Simulation summary

| Compound | Space group | Method | K0 [GPa] |
|---|---|---|---|
| ordered RbKSe₀.₅S₀.₅ | Pmn2₁ | PBEsol | 19 |
| Ca₂AlTaO₆ | Fm3̄m | PBEsol | 188 |
| Ta₂W₄Mo | R3̄m | PET-OMat-S (machine-learned potential) | 261 |
| Nb₂W₅ | R3̄m | PET-MAD-S 1.6 (machine-learned potential) | 197 |
| BaCa₂ZnO₄ | Cmmm | PBEsol | 99 |
| MgCd₂Sc₆Zn₃ | Cmmm | PBEsol | 74 |
| LiFeF4 | Cmmm | PBEsol | 58 |
| Ni₂AuGa | Cmmm | HSE06 | 173 |
| ordered Na₀.₅Li₀.₅SnI₃ | R3 | PET-MAD-S 1.6 (machine-learned potential) | 14 |
| CsBaCl₃ | P4/mbm | PBEsol | 19 |
| Zr2PtS3Se3 | P3m1 | SevenNet-l3i5+D3(BJ) (machine-learned potential) | 52 |
| ordered ZrS₀.₅SeTe₀.₅ | Pm | rVV10 | 31 |
| Ba₂Ga | I4/mcm | PET-MAD-S 1.6 (machine-learned potential) | 17 |
| LuO₂ | C2/m | PBEsol | 171 |
| ordered Mg₀.₅Hg₀.₅Te₀.₇₅Se₀.₂₅ | Cm | PBEsol | 40 |
| CaLa2SiN | P4/mmm | HSE06 | 75 |
| Zr2HgI2Br2 | C2/m | PET-OMAD-S (machine-learned potential) | 14 |
| PdPt₃Ag₄ | C222 | PET-MAD-S 1.6 (machine-learned potential) | 147 |
| SrMgAg₅ | I4̄m2 | PBEsol | 72 |
| Sc₂InYN₄ | P4mm | PET-MAD-S 1.6 (machine-learned potential) | 169 |
| Y₂ScGa₆ | P6/mmm | PET-OMAD-S (machine-learned potential) | 75 |
| Ni₂CuZn₅ | I4/mmm | PBEsol | 145 |
| RbIF₆ | R3̄ | SevenNet-0 (machine-learned potential) | 7 |
| Ca₃Se₂Te | P3̄m1 | PET-OMat-S+D3(BJ) (machine-learned potential) | 48 |
| Na₄CdN₂ | R3̄m | PET-OMAD-S (machine-learned potential) | 38 |
| VRuAs | F4̄3m | PET-OMAD-S (machine-learned potential) | 181 |
| GeBi₄STe₆ | P3̄m1 | rVV10 | 36 |
| HfGeS | P4/nmm | PET-OMAD-S (machine-learned potential) | 132 |
| NaAlS₂ | P3̄m1 | PBEsol | 63 |
| RuZr | R3̄m | r2SCAN | 193 |
| CdGaAlSTe₃ | P1 | PBEsol | 32 |
| Zr₂Pt₂PbSi | R3m | PET-OMat-S (machine-learned potential) | 133 |